r2SCAN+rVV10 predicts that Zn2PdCl8 [No. 12] has an electron effective mass of 19.00 m0.
r2SCAN+rVV10 gives Rb14Ba2O9 [No. 147] an electron effective mass of 0.43 m0.
r2SCAN+U predicts that Sr2CoO2Cl2 [No. 139] has an electron effective mass of 7.50 m0.
DFT-r2SCAN predicts that AgInTeS4 [No. 74] has an electron effective mass of 0.29 m0.
DFT-r2SCAN gives KPrCr2O8 [No. 164] an electron effective mass of 2.50 m0.
DFT-r2SCAN gives Fr3LaNb2O8 [P-3m1] an electron effective mass of 0.42 m0.
r2SCAN+U gives AgNi2F6 [No. 136] an electron effective mass of 2.10 m0.
r2SCAN+rVV10 gives Fr2NaInCl6 [No. 225] an electron effective mass of 0.48 m0.
r2SCAN+rVV10 predicts that C18H18Br2N2O2 [No. 2] has an electron effective mass of 3.00 m0.
r2SCAN+U+rVV10 gives Na4AgVCl8 [No. 65] an electron effective mass of 23.00 m0.
DFT-r2SCAN predicts that CsRb3Tl2F6 [No. 12] has an electron effective mass of 0.94 m0.
DFT-r2SCAN predicts that Li4SnIrO6 [No. 5] has an electron effective mass of 18.00 m0.
DFT-r2SCAN gives TlNbF6 [No. 148] an electron effective mass of 12.00 m0.
DFT-r2SCAN predicts that La3PdGa5O14 [No. 150] has an electron effective mass of 6.00 m0.
DFT-r2SCAN predicts that K3PtH5 [P4/mbm] has an electron effective mass of 1.20 m0.
r2SCAN+rVV10 predicts that phosphorus [No. 38] has an electron effective mass of 0.54 m0. When P (black phosphorus, Cmce) is measured, the electron mass is 0.33 m_e (single crystal, cyclotron mass, field perpendicular to ac plane, 10.4 meV, cyclotron resonance).
r2SCAN+rVV10 predicts that RbPuGe2Br8 [P-1] has an electron effective mass of 23.00 m0.
r2SCAN+rVV10 gives Y2Ag3ScTe6 [C2/m] an electron effective mass of 0.75 m0.
r2SCAN+rVV10 predicts that SmHoCl3 [No. 12] has an electron effective mass of 1.60 m0.
DFT-r2SCAN gives NaTlCa2O4 [Imma] an electron effective mass of 0.35 m0.
r2SCAN+rVV10 predicts that SrSn4Se5 [Immm] has an electron effective mass of 0.18 m0.
DFT-r2SCAN gives LiGd3SiS7 [No. 173] an electron effective mass of 1.40 m0.
DFT-r2SCAN predicts that Tl2Ti2O5 [No. 12] has an electron effective mass of 0.56 m0.
DFT-r2SCAN gives RbLi2SnF8 [P-1] an electron effective mass of 24.00 m0.
DFT-r2SCAN predicts that Er(ClO4)3 [P63/m] has an electron effective mass of 1.20 m0.
DFT-r2SCAN gives n = 3 Ruddlesden–Popper Sr4Ti3O10 an electron effective mass of 0.68 m0.
r2SCAN+rVV10 predicts that C16H14O5 [No. 2] has an electron effective mass of 3.40 m0.
r2SCAN+rVV10 predicts that K3La2CeSe6 [C2/m] has an electron effective mass of 11.00 m0.
r2SCAN+rVV10 gives C6H10N2S2 [No. 15] an electron effective mass of 5.70 m0.
r2SCAN+rVV10 predicts that RbCu2PuBr6 [R-3] has an electron effective mass of 32.00 m0.
r2SCAN+rVV10 gives C15H17N5O2 [P-1] an electron effective mass of 11.00 m0.
r2SCAN+rVV10 predicts that PbBi6PtI12 [R-3] has an electron effective mass of 0.87 m0.